First-principles data

| formula | symmetry | case | theory | remark | Seebeck coefficient (1e+18 cm⁻³ doping, 600 K) [μV K⁻¹] | Seebeck coefficient (1e+19 cm⁻³ doping, 600 K) [μV K⁻¹] | Seebeck coefficient (1e+20 cm⁻³ doping, 600 K) [μV K⁻¹] | Seebeck coefficient (1e+21 cm⁻³ doping, 600 K) [μV K⁻¹] |
|---|---|---|---|---|---|---|---|---|
| Y2Si(PO4)2(P2O7) | P21212 | holes | HSE06+SOC | - | 739 | 540 | 343 | 152 |
| ordered CaSe₀.₂₅S₀.₇₅ | P4/mmm, No. 123 | electrons as charge carriers | HSE06+SOC | - | -583 | -386 | -196 | -62 |
| Bi₃CuS₅ | C2/m, No. 12 | p-type carriers | r2SCAN+SOC | The undoped crystal's own electrons and holes change the coefficient by 10 μV/K or more up to 10¹⁹ per cm³ at 300 K, up to 10²⁰ at 600 K and up to 10²⁰ at 900 K, and the second set's often at heavier doping and lower temperature too. Those values, of which some even have their sign reversed, hang on the gap, and on giving electrons and holes the same relaxation time. r2SCAN usually makes a gap too narrow. HSE06 gives these bands a gap of 0.38 eV | -7 | 21 | 190 | 101 |
| Ba(AsF6)2 | P1 | holes | HSE06+SOC | The holes are so heavy that they may hop rather than move in bands, which the calculation assumes | 865 | 667 | 469 | 269 |
| AgHg₂InTe₄ | I4̄2m, No. 121 | p-type carriers | r2SCAN+SOC | The undoped crystal's own electrons and holes change the coefficient by 10 μV/K or more up to 10¹⁹ per cm³ at 300 K, up to 10¹⁹ at 600 K and up to 10²⁰ at 900 K, and the second set's often at heavier doping and lower temperature too. Those values, of which some even have their sign reversed, hang on the gap, and on giving electrons and holes the same relaxation time. r2SCAN usually makes a gap too narrow. HSE06 gives these bands a gap of 0.25 eV | -50 | 94 | 159 | 61 |
| YScO₂Te | P2₁/m, No. 11 | electrons as charge carriers | r2SCAN+SOC | - | -617 | -419 | -229 | -91 |
| AuRhS₂ | R3̄m, No. 166 | p-type carriers | r2SCAN+SOC | The undoped crystal's own electrons and holes change the coefficient by 10 μV/K or more up to 10¹⁸ per cm³ at 600 K and up to 10¹⁹ at 900 K, and the second set's often at heavier doping and lower temperature too. Those values, of which some even have their sign reversed, hang on the gap, and on giving electrons and holes the same relaxation time. r2SCAN usually makes a gap too narrow. HSE06 gives these bands a gap of 1.53 eV | 730 | 549 | 351 | 155 |
| Sr₄AsNTe | Cmcm, No. 63 | p-type carriers | r2SCAN+SOC | The undoped crystal's own electrons and holes change the coefficient by 10 μV/K or more up to 10¹⁸ per cm³ at 600 K and up to 10¹⁹ at 900 K, and the second set's often at heavier doping and lower temperature too. Those values hang on the gap, and on giving electrons and holes the same relaxation time. r2SCAN usually makes a gap too narrow. HSE06 gives these bands a gap of 1.13 eV | 599 | 412 | 225 | 79 |